Computed values

| Formula | Symmetry | Functional | Energy of mixing from BP and AlP in the F-43m structure [meV/atom] |
|---|---|---|---|
| Al3BP4 | P-43m | CHGNet 0.3.0 (machine-learned potential) | 79.17 |
| AlB3P4 | P-43m | PET-OMat-S (machine-learned potential) | 255.9 |